Simulation summary

transition-state theory on r2SCAN+rVV10 (no better than guessing on published processes) run on bare TiN(100) versus amorphous Al2O3 with 7.2 OH per nm², initial uptake of bis(tert-butylimido)bis(dimethylamido)molybdenum after the inhibitor bis(dimethylamino)dimethylsilane (100 Pa; a layer with a one-molecule gap in each cell wherever it stays), precursor at 10 Pa (remark: this method missed its lab check on sticking probabilities; first steps on ideal surfaces, not a film's selectivity; one patch of a glass that a learned potential made; the slab has a lower form; this approach missed its lab check on selectivity; uptake on TiN(100) may be too high) finished: lg of the uptake rate on TiN(100) relative to that on Al2O3, at 150 °C = 2.2